{"compound": "AuPtCa2", "space_group": "#38", "method": "DFT-r2SCAN", "electronic DOS at the Fermi energy [per eV per atom]": 0.34}
{"compound": "Pt3Cr5", "space_group": "#65", "method": "DFT-r2SCAN", "electronic DOS at the Fermi energy [per eV per atom]": 0.51}
{"compound": "W3Hf2Si4", "space_group": "#14", "method": "DFT-r2SCAN", "electronic DOS at the Fermi energy [per eV per atom]": 0.51}
{"compound": "Co3La2Si5", "space_group": "#72", "method": "DFT-r2SCAN", "electronic DOS at the Fermi energy [per eV per atom]": 0.52}
{"compound": "Cr5Si3", "space_group": "I4/mcm", "method": "DFT-r2SCAN", "electronic DOS at the Fermi energy [per eV per atom]": 0.53}
{"compound": "NiCoTi2", "space_group": "#123", "method": "DFT-r2SCAN", "electronic DOS at the Fermi energy [per eV per atom]": 0.87}
{"compound": "Sn3InRh4Sr2", "space_group": "#115", "method": "DFT-r2SCAN", "electronic DOS at the Fermi energy [per eV per atom]": 0.49}
{"compound": "PtPdTi2", "space_group": "#123", "method": "DFT-r2SCAN", "electronic DOS at the Fermi energy [per eV per atom]": 0.70}
{"compound": "LiAgCoCl6", "space_group": "C2/c", "method": "r2SCAN+U", "electronic DOS at the Fermi energy [per eV per atom]": 0.36}
{"compound": "Fe2Pd9Au", "space_group": "P4/mmm", "method": "DFT-r2SCAN", "electronic DOS at the Fermi energy [per eV per atom]": 0.66}
{"compound": "TlNp2F8", "space_group": "C2/m", "method": "r2SCAN+U", "electronic DOS at the Fermi energy [per eV per atom]": 0.76}
{"compound": "Sc5TiAl6", "space_group": "Immm", "method": "DFT-r2SCAN", "electronic DOS at the Fermi energy [per eV per atom]": 0.44}
{"compound": "Mo8Fe", "space_group": "I4/mmm", "method": "DFT-r2SCAN", "electronic DOS at the Fermi energy [per eV per atom]": 0.51}
{"compound": "GaPdCa2", "space_group": "#11", "method": "DFT-r2SCAN", "electronic DOS at the Fermi energy [per eV per atom]": 0.50}
{"compound": "MgRh2PtB", "space_group": "P4/mmm", "method": "DFT-r2SCAN", "electronic DOS at the Fermi energy [per eV per atom]": 0.69}
{"compound": "Co5FeTi4", "space_group": "#123", "method": "DFT-r2SCAN", "electronic DOS at the Fermi energy [per eV per atom]": 0.47}
{"compound": "Ti2CSb", "space_group": "#166", "method": "DFT-r2SCAN", "electronic DOS at the Fermi energy [per eV per atom]": 0.76}
{"compound": "ZnNiNb", "space_group": "#194", "method": "DFT-r2SCAN", "electronic DOS at the Fermi energy [per eV per atom]": 0.32}
{"compound": "Ti4GaGeN2", "space_group": "P-6m2", "method": "DFT-r2SCAN", "electronic DOS at the Fermi energy [per eV per atom]": 0.45}
{"compound": "Fe3Pt3Cu2", "space_group": "Immm", "method": "DFT-r2SCAN", "electronic DOS at the Fermi energy [per eV per atom]": 0.43}
{"compound": "SrZnSi", "space_group": "P-6m2", "method": "DFT-r2SCAN", "electronic DOS at the Fermi energy [per eV per atom]": 0.35}
{"compound": "ZnIr2Mg3Y3", "space_group": "#189", "method": "DFT-r2SCAN", "electronic DOS at the Fermi energy [per eV per atom]": 0.54}
{"compound": "Al4GaZn3La2", "space_group": "#115", "method": "DFT-r2SCAN", "electronic DOS at the Fermi energy [per eV per atom]": 0.25}
{"compound": "Au2Ag5Cu", "space_group": "#55", "method": "DFT-r2SCAN", "electronic DOS at the Fermi energy [per eV per atom]": 0.27}